{"formula": "Ba2CoAuN", "sg": "P4/mmm", "case": "at 4.5 GPa", "xc": "PBEsol", "remark": "without LO-TO splitting", "top optical phonon [cm-1]": 867}
{"formula": "Cr1 Mo2 O6 V1", "sg": "R3", "case": "at 6 GPa", "xc": "PBEsol", "remark": "without LO-TO splitting", "top optical phonon [cm-1]": 718}
{"formula": "KNa2TlBrCl3", "sg": "Pm", "case": "+3% biaxial strain in the (001) plane, other dimensions held", "xc": "CAM-B3LYP", "remark": "without LO-TO splitting", "top optical phonon [cm-1]": 152}
{"formula": "SrRuP", "sg": "P4/nmm", "case": "-2.4% biaxial strain in the (001) plane", "xc": "HSE06", "remark": "without LO-TO splitting", "top optical phonon [cm-1]": 395}
{"formula": "ordered BeZnS0.5Te1.5", "sg": "Pmm2", "xc": "PET-MAD-S 1.6 (machine-learned potential)", "remark": "without LO-TO splitting", "top optical phonon [cm-1]": 509}
{"formula": "Au1 In1 Ni1", "sg": "F-43m", "xc": "PBEsol", "remark": "without LO-TO splitting", "top optical phonon [cm-1]": 172}
{"formula": "Hf2S (dihafnium sulfide)", "sg": "P6_3/mmc", "case": "biaxial ε∥ = -2.4%, (10-10) plane", "xc": "MACE-MPA-0 (machine-learned potential)", "remark": "without LO-TO splitting", "top optical phonon [cm-1]": 296}
{"formula": "Ag1 Y3 Zn2", "sg": "P-3m1", "xc": "HSE06", "remark": "without LO-TO splitting", "top optical phonon [cm-1]": 151}